First-principles data

transition-state theory on r2SCAN+rVV10 predicts that the reaction Ru(acac)2(CO)2 → C12H13O6Ru* + H* (by C-H scission; Ru(acac)2(CO)2 = bis(acetylacetonato)dicarbonylruthenium) on clean Pt(111) (surface cell area 1.67 nm², p = 10 Pa) (remark: this method missed its lab check on sticking probabilities; assumes that the H is carried off; the adsorbed molecule has a nearly broken bond) has a log10 of the net rate per site in s⁻¹, ignoring competing reactions (150 °C) of 4.0, a log10 of the net rate per site in s⁻¹, ignoring competing reactions (250 °C) of 4.1, a log10 of the net rate per site in s⁻¹, ignoring competing reactions (350 °C) of 4.0 and a log10 of the net rate per site in s⁻¹, ignoring competing reactions (450 °C) of 4.0. transition-state theory on r2SCAN+rVV10 gives the reaction O-H* + HfCl4 → O-HfCl3* + HCl at a full inhibitor layer of 3-hexyne (bound by hexyne + H* → C6H11*; 3.1 per nm²), less one molecule per cell, on TiN(111) + 1 ML O (next-layer N sites) + 1/3 ML H (on O) (surface cell area 1.62 nm², p = 10 Pa) (remark: not checked against measurements; the top may be a constrained point on the way into the layer; with estimated vibrations) a log10 of the net rate per site in s⁻¹, ignoring competing reactions (150 °C) of 0.3, a log10 of the net rate per site in s⁻¹, ignoring competing reactions (250 °C) of -0.1 and a log10 of the net rate per site in s⁻¹, ignoring competing reactions (350 °C) of -0.3. transition-state theory on rev-vdW-DF2//r2SCAN+rVV10 gives the reaction C6H9* + H2O → hexyne + OH* at a full inhibitor layer of 3-hexyne (bound by hexyne → C6H9* + ½ H2; 3.4 per nm²) on bare Co(0001) (1.47 nm² cell, gas at 10 Pa) (remark: r2SCAN+rVV10 missed its lab check on layers' densities and losses; a higher saddle may lie on the way; the loss may only thin the layer) a log10 of the net rate per site in s⁻¹, ignoring competing reactions (150 °C) of -8.0, a log10 of the net rate per site in s⁻¹, ignoring competing reactions (250 °C) of -6.3, a log10 of the net rate per site in s⁻¹, ignoring competing reactions (350 °C) of -5.1 and a log10 of the net rate per site in s⁻¹, ignoring competing reactions (450 °C) of -4.2. transition-state theory on rev-vdW-DF2//r2SCAN+rVV10 predicts that the reaction C4H9S* → C4H8 + SH* at a full inhibitor layer of butanethiol (bound by BuSH + OH* → C4H9S* + H2O; 5.7 per nm²) on wurtzite CoO(0001) with 5.7 bridging OH per nm² (a model of cobalt's native oxide) (1.40 nm² cell) (remark: r2SCAN+rVV10 missed its lab check on layers' densities and losses; a lower path may exist; a structure isn't fully relaxed; this method nearly closes the oxide's gap) has a log10 of the net rate per site in s⁻¹, ignoring competing reactions (150 °C) of -7.2, a log10 of the net rate per site in s⁻¹, ignoring competing reactions (250 °C) of -3.2, a log10 of the net rate per site in s⁻¹, ignoring competing reactions (350 °C) of -0.5 and a log10 of the net rate per site in s⁻¹, ignoring competing reactions (450 °C) of 1.5. transition-state theory on rev-vdW-DF2//r2SCAN+rVV10 predicts that the reaction [C6H6N]* + HfCp(OMe)3 → OMe* + [C6H6N]Hf(C5H5)(OMe)2 (HfCp(OMe)3 = (cyclopentadienyl)trimethoxohafnium) at a full inhibitor layer of aniline (bound by aniline → C6H6N* + ½ H2; 5.4 per nm²) on clean Cu(111) (surface cell area 1.48 nm², p = 10 Pa) (remark: not checked against measurements; a surface atom is drawn up, over an unknown barrier; no saddle was found; the products lie above the transition state; with estimated vibrations) has a log10 of the net rate per site in s⁻¹, ignoring competing reactions (150 °C) of -17.1, a log10 of the net rate per site in s⁻¹, ignoring competing reactions (250 °C) of -13.2 and a log10 of the net rate per site in s⁻¹, ignoring competing reactions (350 °C) of -10.5. transition-state theory on r2SCAN+rVV10 predicts that the reaction Ru(EtCp)2 → C14H17Ru* + H* (by C-H scission, on the surface's metal atoms; Ru(EtCp)2 = bis(ethylcyclopentadienyl)ruthenium) at a full inhibitor layer of aniline (bound by aniline → C6H6N* + ½ H2; 4.0 per nm²) on Ru(0001), with a quarter layer of O in hcp hollows (2×2) (1.76 nm² cell, gas at 10 Pa) (remark: not checked against measurements; assumes that the H is carried off; with estimated vibrations) has a log10 of the net rate per site in s⁻¹, ignoring competing reactions (150 °C) of -14.9, a log10 of the net rate per site in s⁻¹, ignoring competing reactions (250 °C) of -12.2 and a log10 of the net rate per site in s⁻¹, ignoring competing reactions (350 °C) of -10.2. transition-state theory on HSE06-D3(BJ)//r2SCAN+rVV10 gives the reaction MoF6 → MoF5* + F* (with one of the surface's O pulled off it and onto the Mo) on amorphous InGaZnO4 with 6.9 OH/nm² (surface cell area 1.16 nm², p = 10 Pa) (remark: r2SCAN+rVV10 missed its lab check on sticking probabilities; a lower, reacted state exists; an approximate top, which may be no true saddle; includes a rearrangement of the surface; one patch of a glass that a learned potential made; other bonds change too; the product can fall back, so it assumes a further step that takes 1 s; the saddle covers only part of the step; the saddle may be that of another motion; the slab has a lower form; with estimated vibrations) a log10 of the net rate per site in s⁻¹, ignoring competing reactions (150 °C) of 4.2, a log10 of the net rate per site in s⁻¹, ignoring competing reactions (250 °C) of 4.0, a log10 of the net rate per site in s⁻¹, ignoring competing reactions (350 °C) of 3.7 and a log10 of the net rate per site in s⁻¹, ignoring competing reactions (450 °C) of 3.4. transition-state theory on rev-vdW-DF2//r2SCAN+rVV10 predicts that the reaction Ru(PhEt)(Et-chd) → Ru(PhEt)* + Et-chd (Ru(PhEt)(Et-chd) = (1-ethyl-1,4-cyclohexadiene)(ethylbenzene)ruthenium) on amorphous SiO2 bearing 4.1 fluorine atoms per square nanometer (surface cell area 1.45 nm², p = 10 Pa) (remark: this method missed its lab check on sticking probabilities; a higher saddle may lie on the way; a lower path may exist; a structure isn't fully relaxed; an unconfirmed saddle; an upper limit; crowded by its periodic images; one patch of a glass that a learned potential made; the slab has a lower form) has a log10 of the net rate per site in s⁻¹, ignoring competing reactions (150 °C) of -29.8, a log10 of the net rate per site in s⁻¹, ignoring competing reactions (250 °C) of -23.1, a log10 of the net rate per site in s⁻¹, ignoring competing reactions (350 °C) of -18.5 and a log10 of the net rate per site in s⁻¹, ignoring competing reactions (450 °C) of -15.2. transition-state theory on ωB97M-V//r2SCAN+rVV10 gives the reaction HfCl4 → HfCl3* + Cl* at a full inhibitor layer of HCOOH (bound by HCOOH + OH* → CHO2* + H2O; 6.7 per nm²) on amorphous HfO2 with 6.7 OH/nm² (surface cell area 1.19 nm², p = 10 Pa) (remark: not checked against measurements; from a constrained structure, not a true saddle; one patch of a glass that a learned potential made; other bonds change too; the product can fall back, so it assumes a further step that takes 1 s; with estimated vibrations) a log10 of the net rate per site in s⁻¹, ignoring competing reactions (150 °C) of -12.6, a log10 of the net rate per site in s⁻¹, ignoring competing reactions (250 °C) of -12.4 and a log10 of the net rate per site in s⁻¹, ignoring competing reactions (350 °C) of -12.5. transition-state theory on HSE06-D3(BJ)//r2SCAN+rVV10 predicts that the reaction O-[C3H9Si]* + Hf(NMe2)4 → O-Hf(NMe2)3* + [C3H9Si]NMe2 (Hf(NMe2)4 = tetrakis(dimethylamido)hafnium) at a full inhibitor layer of (dimethylamino)trimethylsilane (bound by SiMe3(NMe2) + H* → SiC3H9* + C2H7N; 2.5 per nm²) on NH2/OH/NH-terminated amorphous Si2N2O (1.7, 3.4 and 3.4 groups/nm², respectively) (surface cell area 1.18 nm², p = 10 Pa) (remark: not checked against measurements; an unconfirmed saddle; its edge-sharing tetrahedra may be unusually reactive; one patch of a glass that a learned potential made; the slab has a lower form; with estimated vibrations) has a log10 of the net rate per site in s⁻¹, ignoring competing reactions (150 °C) of -35.5, a log10 of the net rate per site in s⁻¹, ignoring competing reactions (250 °C) of -30.5 and a log10 of the net rate per site in s⁻¹, ignoring competing reactions (350 °C) of -27.0. transition-state theory on optB88-vdW//r2SCAN+rVV10 gives the reaction Ru(EtCp)* + H2 → RuH* + EtCpH on hydroxylated monoclinic ZrO2(-111), with 4.5 bridging OH per nm², carrying the product of O-H* + Ru(EtCp)(dmpd) → O-Ru(EtCp)* + Hdmpd (1.33 nm² cell, gas at 10 Pa) (remark: not checked against measurements; a barrierless path may exist; from a constrained structure, not a true saddle; includes a rearrangement of the surface; with estimated vibrations) a log10 of the net rate per site in s⁻¹, ignoring competing reactions (150 °C) of -24.8, a log10 of the net rate per site in s⁻¹, ignoring competing reactions (250 °C) of -18.6, a log10 of the net rate per site in s⁻¹, ignoring competing reactions (350 °C) of -14.4 and a log10 of the net rate per site in s⁻¹, ignoring competing reactions (450 °C) of -11.4. transition-state theory on HSE06-D3(BJ)//r2SCAN+rVV10 gives the reaction O-H* + MoCl5 → O-MoCl4* + HCl at a full inhibitor layer of aniline (bound by aniline + OH* → C6H6N* + H2O; 3.3 per nm²) on OH-terminated hexagonal La2O3(0001) at a coverage of 10.0 OH nm⁻² (surface cell area 1.20 nm², p = 10 Pa) (remark: not checked against measurements; a surface atom is drawn up, over an unknown barrier; from a constrained structure, not a true saddle; other bonds change too; the adsorbed precursor is ionized, so this holds only at about one per cell; the reference layer relaxed to a lower form; the slab has a lower form; the surface has many forms, and lower ones may exist; the true top may be higher; with estimated vibrations) a log10 of the net rate per site in s⁻¹, ignoring competing reactions (250 °C) of 1.5, a log10 of the net rate per site in s⁻¹, ignoring competing reactions (400 °C) of 0.8 and a log10 of the net rate per site in s⁻¹, ignoring competing reactions (550 °C) of 0.4.